Calculated properties

We ran LAK with a full core hole on r2SCAN geometries on an O atom (neighbours Ga at 1.82 Å (which has 4 O), Ga at 1.83 Å (4 O); 3.11 Å from the defect) at an O vacancy (charge 0; the missing O was bonded to 2 In, 1 Ga and 1 Zn; nearest metals Ga at 2.0 Å, Zn at 2.5 Å, In at 2.6 Å, In at 2.9 Å and Zn at 3.3 Å) in amorphous InGaZnO4 of low density (4.75 g/cm³) (1 eV broadening, energy scale calibrated to ZnO's measured peak) (remark: such values missed their lab check; a learned potential made the glass) and found that its X-ray absorption onset E_onset at the O K edge (0.25 Mb criterion) is 530.89 eV, its O K-edge XAS intensity-weighted average energy (IWAE, 528–548 eV) is 538.39 eV and its oxygen K-shell absorption peak energy Ep (only peak) is 535.2 eV.